At the r²SCAN level, Sc3Al (space group Pm-3m) shows a first-neighbor distance r(Sc–Al) of 3.14 angstrom and a minimum Sc–Sc interatomic distance of 3.14 angstrom.
According to r²SCAN, Na7Al3O8 (space group P-1) has a first-neighbor distance r(Al–O) of 1.74 angstrom and a first-neighbor distance r(Na–O) of 2.23 angstrom.
At the r²SCAN+rVV10 level, BPN3H9 (space group P21/c) shows a first-neighbor distance r(N–H) of 1.01 angstrom, a first-neighbor distance r(B–H) of 1.21 angstrom and a first-neighbor distance r(P–N) of 1.66 angstrom.
According to r²SCAN, RbSc(AsO4)F (space group Pna21) has a first-neighbor distance r(As–O) of 1.68 angstrom, a first-neighbor distance r(Sc–O) of 2.02 angstrom, a first-neighbor distance r(Sc–F) of 2.05 angstrom and a first-neighbor distance r(Rb–O) of 2.86 angstrom.
At the r²SCAN+rVV10 level, C₂₀H₂₀N₆NiO₁₀ (space group P1̄, triclinic) shows a minimum C–C interatomic distance of 1.37 angstrom and a first-neighbor distance r(Ni–N) of 2.02 angstrom.
According to r²SCAN, MgAu6Zn8 (space group R-3) has a first-neighbor distance r(Au–Zn) of 2.54 angstrom and a first-neighbor distance r(Mg–Au) of 2.71 angstrom.
At the r²SCAN level, Mn3Ir5 (space group Cmmm) shows a first-neighbor distance r(Mn–Ir) of 2.66 angstrom and a minimum Ir–Ir interatomic distance of 2.68 angstrom.
At the r²SCAN level, CaH₈HfNa₂ (space group I4̄, tetragonal) shows a first-neighbor distance r(Hf–H) of 1.96 angstrom, a first-neighbor distance r(Na–H) of 2.14 angstrom and a first-neighbor distance r(Ca–H) of 2.28 angstrom.
According to r²SCAN, LaCuSnS3 (space group Pnma) has a first-neighbor distance r(Cu–S) of 2.28 angstrom, a first-neighbor distance r(Sn–S) of 2.71 angstrom and a first-neighbor distance r(La–S) of 2.81 angstrom.
At the r²SCAN+U level, LiNbO3-type FeO₃Sc shows a first-neighbor distance r(Fe–O) of 1.96 angstrom and a first-neighbor distance r(Sc–O) of 2.07 angstrom.
According to r²SCAN, WNiRhIr (space group I-4m2) has a first-neighbor distance r(Ni–Rh) of 2.66 angstrom, a first-neighbor distance r(W–Ir) of 2.66 angstrom and a first-neighbor distance r(W–Rh) of 2.66 angstrom.
At the r²SCAN level, Al₂IrRh (space group P4/mmm, tetragonal) shows a first-neighbor distance r(Ir–Al) of 2.59 angstrom and a first-neighbor distance r(Rh–Al) of 2.59 angstrom.